Calculated properties

formula; symmetry; case; theory; result
(110) Sr5N2Se2 surface; C2/m; 9.2 Å film; HSE; surface formation energy 0.53 J/m2
Sc2Ir3Rh3B4; P2/m; Pt_Rh defect (site 1 of 3), 1 in 6; r²SCAN; electronic density of states near the Fermi level (within about 0.4 eV) 0.357 states/eV per atom